Simulation summary

compound, symmetry, functional, remark, magnetic moment [μB per atom]
CsCuTe₄, #19, r2SCAN+rVV10, -, 0.0
YPaPt₂, #51, r²SCAN, -, 0.0
Fe₂PdCl₈, #12, r2SCAN+U+rVV10, -, 0.0
cubic perovskite PbMoO₃, #221, r2SCAN+rVV10, -, 0.0
Mo2(OH)Cl5, Pm, r2SCAN+rVV10, -, 0.4
CsRhHgAs, #129, r²SCAN, -, 0.0
LiZnGaO₃, #14, r²SCAN, -, 0.0
lead(II) oxide, #129, r²SCAN, -, 0.0
CeSiO4, I41/amd, PBE, -, 0.0
KZnSb, #194, r²SCAN, -, 0.0
Li₂TiVO₄, #74, r2SCAN+U, the magnetic order is undecided, 0.0
scheelite strontium tungstate, #88, PBE, -, 0.0
CaHo₂ZrN₄, #42, r²SCAN, 4f moments left out, 0.0
Gd₃AlO₆, #36, r²SCAN, the magnetic order is undecided, 0.0
YMoB₄, #55, r²SCAN, -, 0.0
PrRu₂Be₃, #191, PBE, 4f moments left out, 0.0